Calculated properties

2H-AlN, B–N complex (B_Al–Nᵢ), charge +1, spin 1, about Cs symmetry, nucleus: Al with 4 N at 1.84 to 1.89 Å, 2.66 Å from the atom with the most spin, mean of 2 alike | r2SCAN on HSE06 geometries (remark: the ground state is unsure) | ²⁷Al nuclear quadrupole coupling constant (NQCC) 11.7 MHz | site spin magnetisation (Voronoi-cell integration) 0.028 electrons